DFT results

## the aqueous cleavage of the Ge-O bond of Ge(OH)-OGeOH (a cluster model of GeO) by OH⁻, 3 further explicit waters, etchant at 1 mol/L, associative path
ωB97M-V/SMD//B3LYP-D4 results
remark: this method missed its lab check; the change with temperature is unreliable
Gibbs energy barrier at 80 °C (largest rise from the reactants or any minimum reached first): 73.3 kJ/mol
log10 of the Eyring rate per bond in s⁻¹ (80 °C, 1 mol/L of etchant): 2.0

## H2O2-induced oxidation in water of the Ge–Si linkage in a GeH2(SiH3)–SiH3 cluster representing SiGe, c(etchant) = 1 mol dm⁻³, one-step oxidation, no extra explicit water molecules
ωB97M-V/SMD//B3LYP-D4 results
remark: this method missed its lab check; the change with temperature is unreliable; ωB97M-V's barriers for Ge and SiGe are far above those from measured etch rates
Gibbs energy barrier at 80 °C (largest rise from the reactants or any minimum reached first): 166.4 kJ/mol
log10 of the Eyring rate per bond in s⁻¹ (80 °C, 1 mol/L of etchant): -11.8

## aqueous-phase scission of the indium–antimony bond in In(OH)2(H2O)-SbH2 (a molecular model for InSb) by HBr, 3 additional explicit water molecules, 1 M preassociated etchant, incoming ligand binds to the metal first
ωB97M-V/SMD//B3LYP-D4 results
remark: this method missed its lab check; the change with temperature is unreliable; the metal has fewer neighbors than in many solids, so may react far more easily than its film; the metal may hold too few waters; ωB97M-V's barriers on metals are below measured ones
Gibbs energy barrier at 80 °C (largest rise from the reactants or any minimum reached first): 134.6 kJ/mol
log10 of the Eyring rate per bond in s⁻¹ (80 °C, 1 mol/L of preassociated etchant): -7.0

## the aqueous cleavage of the Si-N bond of Si(NH2)3-NH2 (a cluster model of silicon nitride) by F⁻, no further explicit waters, etchant at 1 mol/L, associative path
ωB97M-V/SMD//B3LYP-D4 results
remark: this method missed its lab check; the change with temperature is unreliable; with so few waters the barrier may be far off; ωB97M-V's Si-N barriers are far below those from measured etch rates
Gibbs energy barrier at 80 °C (largest rise from the reactants or any minimum reached first): 107.4 kJ/mol
log10 of the Eyring rate per bond in s⁻¹ (80 °C, 1 mol/L of etchant): -3.0

## aqueous cleavage of the Si-Ge bond of SiH2-Ge on an edge of a ten-atom cage cut from silicon and capped with H, as on a (100) face, with Si elsewhere (a cluster model of SiGe) by HF2⁻, associative attack at 1 molar etchant, with 3 more water molecules included explicitly
ωB97M-V/SMD//B3LYP-D4 results
remark: this method missed its lab check; the change with temperature is unreliable; rough, as its top isn't a saddle; ωB97M-V's barriers for Ge and SiGe are far above those from measured etch rates
Gibbs energy barrier at 80 °C (largest rise from the reactants or any minimum reached first): 79.5 kJ/mol
log10 of the Eyring rate per bond in s⁻¹ (80 °C, 1 mol/L of etchant): 1.1

## the aqueous oxidation of the Si-Si bond of SiHF2-SiH3 (a cluster model of silicon) by H2O2 with NH3, 3 further explicit waters, etchant at 1 mol/L, its parts already together, multistep oxidation
ωB97M-V/SMD//B3LYP-D4 results
remark: this method missed its lab check; the change with temperature is unreliable
Gibbs energy barrier at 80 °C (largest rise from the reactants or any minimum reached first): 37.1 kJ/mol
log10 of the Eyring rate per bond in s⁻¹ (80 °C, 1 mol/L of preassociated etchant): 7.4

## aqueous cleavage of the Si-O bond of Si(OH)2-O in the ring Si(OH)2O(SiH2O) (a cluster model of strained SiO2) by HO2⁻ (keeping its O-O bond), associative attack at 1 molar etchant, with 3 more water molecules included explicitly
ωB97M-V/SMD//B3LYP-D4 results
remark: this method missed its lab check; the change with temperature is unreliable; another of the molecules may react from a side branch more easily
Gibbs energy barrier at 80 °C (largest rise from the reactants or any minimum reached first): 35.9 kJ/mol
log10 of the Eyring rate per bond in s⁻¹ (80 °C, 1 mol/L of etchant): 7.6

## the aqueous cleavage of the Si-N bond of Si(NHSiH3)2(NH2)-NH2 (a cluster model of silicon nitride) by HO2⁻ (keeping its O-O bond), 3 further explicit waters, etchant at 1 mol/L, associative path
ωB97M-V/SMD//B3LYP-D4 results
remark: this method missed its lab check; the change with temperature is unreliable; ωB97M-V's Si-N barriers are far below those from measured etch rates
Gibbs energy barrier at 80 °C (largest rise from the reactants or any minimum reached first): 48.3 kJ/mol
log10 of the Eyring rate per bond in s⁻¹ (80 °C, 1 mol/L of etchant): 5.7

## Si-N bond breaking by H2F3⁻ (aqueous, SiO_xN_y cluster model Si(OSiH3)3-NHSiH3), associative attack at 1 molar etchant, with 3 more water molecules included explicitly
ωB97M-V/SMD//B3LYP-D4 results
remark: this method missed its lab check; the change with temperature is unreliable; ωB97M-V's Si-N barriers are far below those from measured etch rates
Gibbs energy barrier at 80 °C (largest rise from the reactants or any minimum reached first): 63.4 kJ/mol
log10 of the Eyring rate per bond in s⁻¹ (80 °C, 1 mol/L of etchant): 3.5

## Si–N bond cleavage in the silicon nitride cluster model Si(NH2)F2-NHSiH3 by two HF molecules in aqueous solution, associative reaction path, 1 M etchant as a preformed complex, 3 added explicit waters
ωB97M-V/SMD//B3LYP-D4 results
remark: this method missed its lab check; the change with temperature is unreliable; probably overstates the barrier, as another protonated group would leave first; rough, as its top isn't a saddle; ωB97M-V's Si-N barriers are far below those from measured etch rates
Gibbs energy barrier at 80 °C (largest rise from the reactants or any minimum reached first): 50.2 kJ/mol
log10 of the Eyring rate per bond in s⁻¹ (80 °C, 1 mol/L of preassociated etchant): 5.4

## the aqueous oxidation of the Ge-Ge bond of GeH3-GeH3 (a cluster model of germanium) by H2O2 with F⁻, 3 further explicit waters, etchant at 1 mol/L, its parts already together, one-step oxidation
ωB97M-V/SMD//B3LYP-D4 results
remark: this method missed its lab check; the change with temperature is unreliable; ωB97M-V's barriers for Ge and SiGe are far above those from measured etch rates
Gibbs energy barrier at 80 °C (largest rise from the reactants or any minimum reached first): 173.7 kJ/mol
log10 of the Eyring rate per bond in s⁻¹ (80 °C, 1 mol/L of preassociated etchant): -12.8

## HF-assisted water attack on Si(SiH3)3–Br (molecular model of halogen-etched silicon) with Si–Br bond rupture in aqueous solution, associative attack at 1 molar etchant, with 3 more water molecules included explicitly
ωB97M-V/SMD//B3LYP-D4 results
remark: this method missed its lab check; the change with temperature is unreliable; another of the molecules may react from a side branch more easily; rough, as its top isn't a saddle
Gibbs energy barrier at 80 °C (largest rise from the reactants or any minimum reached first): 44.6 kJ/mol
log10 of the Eyring rate per bond in s⁻¹ (80 °C, 1 mol/L of etchant): 6.3

## cleavage of the Si–O bond in Si(OH)3-OH by aqueous H3PO4, no extra explicit H2O, [etchant] = 1 M, associative mechanism
ωB97M-V/SMD//B3LYP-D4 results
remark: this method missed its lab check; the change with temperature is unreliable
Gibbs energy barrier at 80 °C (largest rise from the reactants or any minimum reached first): 70.0 kJ/mol
log10 of the Eyring rate per bond in s⁻¹ (80 °C, 1 mol/L of etchant): 2.5
Gibbs energy barrier at 160 °C (largest rise from the reactants or any minimum reached first): 84.3 kJ/mol
log10 of the Eyring rate per bond in s⁻¹ (160 °C, 1 mol/L of etchant): 2.8

## reaction of the HF2⁻ anion with Si(OSiH3)F2–OSiH3 (model compound for SiO2) that cleaves the Si–O linkage in water, associative attack at 1 molar etchant, with 2 more water molecules included explicitly
ωB97M-V/SMD//B3LYP-D4 results
remark: this method missed its lab check; the change with temperature is unreliable
Gibbs energy barrier at 80 °C (largest rise from the reactants or any minimum reached first): 37.3 kJ/mol
log10 of the Eyring rate per bond in s⁻¹ (80 °C, 1 mol/L of etchant): 7.4

## aqueous hydrolysis of the silicon–nitrogen bond by H2O in silicon nitride modeled as the SiF3-NHSiH3 cluster, no extra explicit H2O, [etchant] = 1 M, associative mechanism
ωB97M-V/SMD//B3LYP-D4 results
remark: this method missed its lab check; the change with temperature is unreliable; ωB97M-V's Si-N barriers are far below those from measured etch rates
Gibbs energy barrier at 80 °C (largest rise from the reactants or any minimum reached first): 110.8 kJ/mol
log10 of the Eyring rate per bond in s⁻¹ (80 °C, in pure water): -3.5
Gibbs energy barrier at 160 °C (largest rise from the reactants or any minimum reached first): 119.0 kJ/mol
log10 of the Eyring rate per bond in s⁻¹ (160 °C, in pure water): -1.4

## aqueous cleavage of the Si-C bond of SiF3-C≡CH (a cluster model of a low-k film, as made or after a plasma) by acid hydrolysis with H3O⁺, associative attack at 1 molar etchant, with 3 more water molecules included explicitly
ωB97M-V/SMD//B3LYP-D4 results
remark: this method missed its lab check; the change with temperature is unreliable; probably too high, as the hydronium must stay beside the bond
Gibbs energy barrier at 80 °C (largest rise from the reactants or any minimum reached first): 137.2 kJ/mol
log10 of the Eyring rate per bond in s⁻¹ (80 °C, 1 mol/L of etchant): -7.4
Gibbs energy barrier at 160 °C (largest rise from the reactants or any minimum reached first): 153.5 kJ/mol
log10 of the Eyring rate per bond in s⁻¹ (160 °C, 1 mol/L of etchant): -5.5

## breaking of the Si-O bond in a cluster model of SiO2, SiF3-OSiH3, on reaction with F⁻ in the aqueous phase, associative attack at 1 molar etchant, with 3 more water molecules included explicitly
ωB97M-V/SMD//B3LYP-D4 results
remark: this method missed its lab check; the change with temperature is unreliable
Gibbs energy barrier at 80 °C (largest rise from the reactants or any minimum reached first): 43.1 kJ/mol
log10 of the Eyring rate per bond in s⁻¹ (80 °C, 1 mol/L of etchant): 6.5

## NH3-mediated Ge–Si bond hydrolysis in Ge(OH)3–SiH3 (SiGe cluster model) in water, associative attack at 1 molar etchant, with 3 more water molecules included explicitly
ωB97M-V/SMD//B3LYP-D4 results
remark: this method missed its lab check; the change with temperature is unreliable; ωB97M-V's barriers for Ge and SiGe are far above those from measured etch rates
Gibbs energy barrier at 80 °C (largest rise from the reactants or any minimum reached first): 131.5 kJ/mol
log10 of the Eyring rate per bond in s⁻¹ (80 °C, 1 mol/L of etchant): -6.6

## the aqueous cleavage of the Ge-O bond of Ge(OH)3-OH by acid hydrolysis with H3O⁺, 3 further explicit waters, etchant at 1 mol/L, associative path
ωB97M-V/SMD//B3LYP-D4 results
remark: this method missed its lab check; the change with temperature is unreliable; probably too high, as the hydronium must stay beside the bond
Gibbs energy barrier at 80 °C (largest rise from the reactants or any minimum reached first): 57.5 kJ/mol
log10 of the Eyring rate per bond in s⁻¹ (80 °C, 1 mol/L of etchant): 4.4
Gibbs energy barrier at 160 °C (largest rise from the reactants or any minimum reached first): 74.4 kJ/mol
log10 of the Eyring rate per bond in s⁻¹ (160 °C, 1 mol/L of etchant): 4.0

## aqueous cleavage of the Sn-O bond of Sn(CH3)(OH)2-OSn(OH)2CH3 (a cluster model of a tin-oxo resist) by H2O2 (keeping its O-O bond), 3 additional explicit waters, etchant concentration 1 mol/L, via initial coordination of the entering group to the metal
ωB97M-V/SMD//B3LYP-D4 results
remark: this method missed its lab check; the change with temperature is unreliable; the metal has fewer neighbors than in many solids, so may react far more easily than its film; the metal may hold too few waters; ωB97M-V's barriers on metals are below measured ones; forms with a further bridge, which can be much lower, were left out
Gibbs energy barrier at 80 °C (largest rise from the reactants or any minimum reached first): 13.2 kJ/mol
log10 of the Eyring rate per bond in s⁻¹ (80 °C, 1 mol/L of etchant): 10.9

## the aqueous oxidation of the Ge-Se bond of GeH2(OH)-SeGeH3 (a cluster model of GeSe) by H2O2, 3 further explicit waters, etchant at 1 mol/L, multistep oxidation
ωB97M-V/SMD//B3LYP-D4 results
remark: this method missed its lab check; the change with temperature is unreliable; B3LYP-D4 and ωB97M-V disagree, so the saddle may be misplaced; probably too high, as this functional overestimates saddles with a long O-O bond
Gibbs energy barrier at 80 °C (largest rise from the reactants or any minimum reached first): 153.3 kJ/mol
log10 of the Eyring rate per bond in s⁻¹ (80 °C, 1 mol/L of etchant): -9.8

## acidic hydrolysis of Si(OH)3-F with H3O⁺ in aqueous solution (Si–F bond scission), associative attack at 1 molar etchant, with 4 more water molecules included explicitly
ωB97M-V/SMD//B3LYP-D4 results
remark: this method missed its lab check; the change with temperature is unreliable; probably too high, as the hydronium must stay beside the bond
Gibbs energy barrier at 80 °C (largest rise from the reactants or any minimum reached first): 102.0 kJ/mol
log10 of the Eyring rate per bond in s⁻¹ (80 °C, 1 mol/L of etchant): -2.2
Gibbs energy barrier at 160 °C (largest rise from the reactants or any minimum reached first): 119.4 kJ/mol
log10 of the Eyring rate per bond in s⁻¹ (160 °C, 1 mol/L of etchant): -1.4

## the aqueous cleavage of the Sn-N bond of SnF3-NHSn(OH)3 (a cluster model of the oxidised surface of a nitride of Sn) by water, 3 further explicit waters, in pure water, hydrolysis
ωB97M-V/SMD//B3LYP-D4 results
remark: this method missed its lab check; the change with temperature is unreliable; the metal has fewer neighbors than in many solids, so may react far more easily than its film; the metal may hold too few waters; ωB97M-V's barriers on metals are below measured ones; forms with a further bridge, which can be much lower, were left out
Gibbs energy barrier at 80 °C (largest rise from the reactants or any minimum reached first): 84.1 kJ/mol
log10 of the Eyring rate per bond in s⁻¹ (80 °C, in pure water): 0.4
Gibbs energy barrier at 160 °C (largest rise from the reactants or any minimum reached first): 84.2 kJ/mol
log10 of the Eyring rate per bond in s⁻¹ (160 °C, in pure water): 2.8

## the aqueous cleavage of the Mo-O bond of MoO2(OH)-OMoO2OH (a cluster model of MoO3) by HF, no further explicit waters, etchant at 1 mol/L, a path on which the metal first binds the new group
ωB97M-V/SMD//B3LYP-D4 results
remark: this method missed its lab check; the change with temperature is unreliable; the metal has fewer neighbors than in many solids, so may react far more easily than its film; the metal may hold too few waters; ωB97M-V's barriers on metals are below measured ones; forms with a further bridge, which can be much lower, were left out
Gibbs energy barrier at 80 °C (largest rise from the reactants or any minimum reached first): 48.6 kJ/mol
log10 of the Eyring rate per bond in s⁻¹ (80 °C, 1 mol/L of etchant): 5.7

## cleavage of the Si-Si linkage in the Si cluster model SiH3-SiH3 by aqueous F⁻, associative attack at 1 molar etchant, with 2 more water molecules included explicitly
ωB97M-V/SMD//B3LYP-D4 results
remark: this method missed its lab check; the change with temperature is unreliable; rough, as its top isn't a saddle
Gibbs energy barrier at 80 °C (largest rise from the reactants or any minimum reached first): 78.4 kJ/mol
log10 of the Eyring rate per bond in s⁻¹ (80 °C, 1 mol/L of etchant): 1.3